Simulation summary

crystal  space group  functional  result
Ba3MgO9Rh2  P-3m1  r2SCAN meta-GGA  nearest neighbours (Rh–O) 1.92 Å; nearest neighbours (Mg–O) 2.09 Å; nearest neighbours (Ba–O) 2.84 Å
Co2As (dicobalt arsenide)  Fm-3m  r2SCAN meta-GGA  reflectance (450 nm) 45 %; reflectance (550 nm) 51 %; reflectance (633 nm) 54 %; reflectance (650 nm) 56 %
LaNiPdSb2  P4/nmm  r2SCAN meta-GGA  permittivity at 633 nm (ε1) 0.50; permittivity at 633 nm (ε2) 15
AgPt2Sr5  I4/mcm  r2SCAN meta-GGA  electrons per atom (filled shells, Pt 5d) 9.5; band centre from the Fermi level (filled shells, Pt 5d) -2.89 eV; electrons per atom (filled shells, Ag 4d) 9.9; band centre from the Fermi level (filled shells, Ag 4d) -4.74 eV
Pb2STe  R-3m  r2SCAN+rVV10  mean Bader charge (Pb) 0.91 e; mean Bader charge (Te) -0.78 e; mean Bader charge (S) -1.04 e
K2P2Sn  Ibam  r2SCAN+rVV10  electron effective mass 1.10 electron masses
Ac2ZnTiO6  P4mm  r2SCAN shifted to the HSE06 gap  refractive index at 589 nm (across c) 2.20; refractive index at 589 nm (along c) 2.13
F5Fe3O  P2_1  r2SCAN+U shifted to the HSE06 gap  refractive index at long wavelengths 1.75; electronic permittivity 3.06; refractive index at 589 nm 1.86; birefringence at long wavelengths 0.174; birefringence at 589 nm 0.313; onset of direct absorption at 1 per μm 2.11 eV